Crystal & Symmetry & Theory & Remark & Highest zone-center phonon frequency [cm⁻¹] \\
\hline
ordered Hg0.2Zn0.8S0.2Se0.8 & #119 & HSE & without LO-TO splitting & 293 \\